DFT results

According to hybrid DFT (HSE06), a neutral Zn-on-Mg antisite defect (site 2 of 3) in Mg₃CdZn₄O₈ [P3m1, trigonal] (48-atom supercell, referenced to the pure elements) (remark: doubtful: it includes the strain energy of another functional's geometry) has a formation energy of 2.30 eV. At the DFT (PBEsol) level, CeOBiS₂ [P4/nmm, tetragonal] shows a net magnetization of 0.14 μB per atom. At the hybrid DFT (HSE06) level, Au at the Os position in GdOs₂Si₂ [I4/mmm, tetragonal] (1 in every 10 substituted) shows a density of states N(E) averaged over approximately EF ± 0.4 eV of 0.330 states/eV per atom, a DOS spin polarization near EF of -4.22 %, a total spin moment per cell of 35.87 μ_B and a max. atomic spin moment ms of 7.121 μ_B. At the DFT (PBEsol) level, the (11-20) surface of Cd2HgS3 [P3m1] (8.3 Å film) shows a surface formation energy of 0.35 J m-2. At the hybrid DFT (HSE06) level, a neutral Au-on-Si antisite in AuCuSi2 [P2/m] (32-atom cell, from the pure elements) (remark: doubtful: it includes the strain energy of another functional's geometry) shows a formation energy of 1.03 eV. According to PET-OMAD-S (machine-learned potential), the (110) face of ordered Mg₀.₅Zn₀.₅Sc [P4/mmm, tetragonal] (film thickness 4.7 Å) has a surface formation energy of 1.16 J m-2. According to hybrid DFT (HSE06), a neutral C interstitial defect in PdNi₃Ga₃Al [R3, rhombohedral] (32-atom supercell, referenced to the pure elements) (remark: doubtful: it includes the strain energy of another functional's geometry) has a formation energy of 3.01 eV. According to DFT (PBEsol), NbCoPtAl [F222, orthorhombic] has a D_calc of 10.91 g/cm^3, an average nearest-neighbor distance ⟨dNN⟩ of 2.678 Å and an avg. distance from Nb to its 12 NNs of 2.726 Å. At the r2SCAN+D3(BJ) level, a sheet of CuC₄N₂H₄Cl₂ [C2/m, monoclinic] (thickness 1 layer) shows an orientationally averaged effective hole mass (harmonic average) of 1.492 mₑ and a max. atomic spin moment ms of 0.611 μ_B. At the rev-vdW-DF2 level, a neutral Te-site vacancy (site 1 of 2) in SrGa₂Te₄ [Cccm, orthorhombic] (28-atom supercell, referenced to the pure elements) (remark: doubtful: it includes the strain energy of another functional's geometry) shows a formation energy of 1.76 eV. According to DFT (r2SCAN), the (110) surface of Cu2HgSiS2Se2 [Fmm2] (8.3 Å film) has an ionization potential (IP) of 5.68 eV. According to DFT (r2SCAN), Ni at the Hg position in zinc-blende HgS (1 in every 16 substituted) has an a-axis lattice constant of 5.876 Å, an average of the 4 shortest interatomic distances from the doping site of 2.254 Å and a relative change in mean atomic volume of -2.622 %.